formula	space group	system	theory	result
β-niobium subnitride	-	neutral V_N defect (site 2 of 2), 27-atom cell, Nb-rich growth conditions	PBEsol	formation energy 1.00 eV
H2 Mg4 O5	P-3m1, #164	-	HSE06@PBE	calculated smallest direct gap 6.236 eV
Ta2SiGe	Imm2	Ga substituting for Si, 1 in 8	PBE	density of states within about 0.4 eV of the Fermi level 0.398 states/eV per atom
Mg1 O2 Zn1	R-3m, #166	(11-20)-oriented surface, 6.0-Å-thick slab	PBEsol	surface energy 1.83 J/m2